Calculated properties

compound; symmetry; system; functional; result
Al2Se5; C2/m; sheet, 1 layer; rVV10; ΔE_f -0.49 eV per atom
PdSn4; C2/m; Pb substituting for Sn (site 3 of 3), 1 in 24; optB88-vdW; DOS near E_F (about ±0.4 eV) 0.450 states/eV per atom
intermetallic Pd10AgAu; #123; -; DFT (PBEsol); calculated E_g 0.00 eV
TiV2Ru; F-43m; (110) surface, 10.6 Å film; hybrid DFT (HSE06); DOS near E_F (about ±0.2 eV) 0.839 states/eV per atom